Calculated properties

formula & space group & functional & remark & ΔH_mix relative to ZrTiNbN₃ (I4mm) and HfTiNbN₃ (I4mm) [meV atom⁻¹] \\
\hline
Hf1 N6 Nb2 Ti2 Zr1 & Amm2, orthorhombic & r2SCAN & doubtful: the cell and its end members may not have kept one structure & 0.564 \\